* Ta4Nb7 in P-1: r²SCAN theoretical E_g^SOC 0.00 eV
* NiIr3Si2 in P-4m2: r²SCAN theoretical E_g^SOC 0.00 eV
* Ba2AlSnSe5 in Cmc21: HSE theoretical E_g^SOC 0.00 eV
* MnIn2SbO8 in Cmmm: r2SCAN+U theoretical E_g^SOC 0.00 eV
* AsTeSe3 in P21/m, monoclinic: HSE theoretical E_g^SOC 0.00 eV
* SrMgTiPt2 in I-4m2: r²SCAN theoretical E_g^SOC 0.00 eV
* Sc2Hf3Zn2 in R3m: r²SCAN theoretical E_g^SOC 0.00 eV
* SrPtIn3 in I4mm, tetragonal: r²SCAN theoretical E_g^SOC 0.00 eV